DFT results

rock-salt TlCl in Fm-3m by LDA => bulk elastic modulus 30 GPa [experiment: TlCl (Pm-3m): bulk modulus 23.6 GPa]
ScInTeS5 in P1 by GGA-PBEsol => bulk elastic modulus 16 GPa
BaPt in R-3m by GGA-PBEsol => bulk elastic modulus 24 GPa
TiV4Mo3 in P4/mmm by PET-OMat-S (machine-learned potential) => bulk elastic modulus 188 GPa
NiAu2Zn in P4/mmm by PET-OMAD-S (machine-learned potential) => bulk elastic modulus 159 GPa
AlMo5 in Cmmm by PET-OMat-S (machine-learned potential) => bulk elastic modulus 210 GPa
Ti2WNi in P4/mmm by GGA-PBEsol => bulk elastic modulus 185 GPa
Cs3RbTlBr5 in P1 by GGA-PBEsol => bulk elastic modulus 13 GPa
In2BP3 in I-4m2 by PET-MAD-S 1.6 (machine-learned potential) => bulk elastic modulus 86 GPa
MgZrAg in P6_3/mmc by GGA-PBEsol => bulk elastic modulus 87 GPa
MoWS6 in C2/m by LDA => bulk elastic modulus 96 GPa
Cu2As in Fm-3m by r²SCAN => bulk elastic modulus 112 GPa
Ag3Al2GaSe6 in C2 by LDA => bulk elastic modulus 67 GPa
BaZnGa in C2/m by GGA-PBEsol => bulk elastic modulus 34 GPa
Ga3Al4P6Sb in R3m by PET-MAD-S 1.6 (machine-learned potential) => bulk elastic modulus 75 GPa
MnRhPtAu in Pmmm by PET-OMat-S (machine-learned potential) => bulk elastic modulus 152 GPa
YRhInAl4 in P4/mmm by SevenNet-l3i5 (machine-learned potential) => bulk elastic modulus 94 GPa
HfNb2CN2 in Immm by GGA-PBEsol => bulk elastic modulus 297 GPa
WMoAl2 in Pm by GGA-PBEsol => bulk elastic modulus 196 GPa
TaV2C in Cmcm by GGA-PBEsol => bulk elastic modulus 275 GPa
Sn7Se2Te5 in C2/m by MACE-MPA-0 (machine-learned potential) => bulk elastic modulus 39 GPa
RuIr7 in Fm-3m by PET-OMAD-S (machine-learned potential) => bulk elastic modulus 383 GPa
Mg2SnPbPAs3 in P1 by PET-OMAD-S (machine-learned potential) => bulk elastic modulus 47 GPa
Zr3Ru in Immm by PET-MAD-S 1.6 (machine-learned potential) => bulk elastic modulus 104 GPa
V4GeSiN2 in P-6m2 by PET-OMAD-S (machine-learned potential) => bulk elastic modulus 190 GPa
Ir3Cu in P4/mmm by SevenNet-0 (machine-learned potential) => bulk elastic modulus 284 GPa
CaRh3Ga2 in P6/mmm by PET-OMAD-S (machine-learned potential) => bulk elastic modulus 138 GPa
VPtAl2 in P4/mmm by HSE06 => bulk elastic modulus 182 GPa
W2CoIrNi2Si6 in Fmm2 by GGA-PBEsol => bulk elastic modulus 184 GPa
BaSrLuAsO6 in F-43m by GGA-PBEsol => bulk elastic modulus 159 GPa
Mg4Sc4CoNi in Cmmm by MACE-MPA-0 (machine-learned potential) => bulk elastic modulus 55 GPa
LuScCu2O2Te2 in P4mm by GGA-PBEsol => bulk elastic modulus 89 GPa